| Crystal | Case | Functional | Remark | IR intensity per cell with the field normal to the surface [km/mol] |
|---|---|---|---|---|
| α-cristobalite SiO2(101) with a single-silanol density of 4.9 nm⁻² | band of the bend of OH bonded to Hf and Zr (the higher in wavenumber of 2 such; one mode per cell) at the reacting site after the step Hf-O-H* + ZrCl4 → Hf-O-ZrCl3* + HCl (earlier: HfCl4 binds at O-H and loses Cl as HCl, then H2O replaces the grafted group's Cl with OH, releasing HCl (three times)), 1.6 nm² per periodic cell | r²SCAN+rVV10 | not checked against measurements; the product may have lower forms | 44 |